First-principles data

- Li3UNp3S8 (R-3m): DFT (r2SCAN) dNN(U–S) 2.72 Å, dNN(Li–S) 2.79 Å, dNN(Np–S) 2.81 Å
- Ba3Pt2Zn9 (Immm): DFT (r2SCAN) dNN(Pt–Zn) 2.53 Å, dNN(Zn–Zn) 2.60 Å, dNN(Ba–Zn) 3.31 Å
- TaCu3Po4 (P-43m): r²SCAN+rVV10 dNN(Cu–Po) 2.66 Å, dNN(Ta–Po) 2.75 Å
- C13H12ClN3O3S (P-1): r²SCAN+rVV10 dNN(H–N) 1.02 Å, dNN(C–H) 1.08 Å, dNN(C–O) 1.22 Å, dNN(C–N) 1.33 Å, dNN(C–C) 1.38 Å, dNN(O–S) 1.43 Å